Computed values

| compound | system | method | remark | ¹¹⁵In quadrupole coupling C_Q (eQV_zz/h) [MHz] |
|---|---|---|---|---|
| InGaZnO4 (amorphous, quench rate = 270 K/ps) | In atom (bonded to 5 O at 2.06 to 2.23 Å), defect-free quenched configuration #5 | LAK on r2SCAN geometries | such values missed their lab check, which had only other elements; a learned potential made the glass | 364 |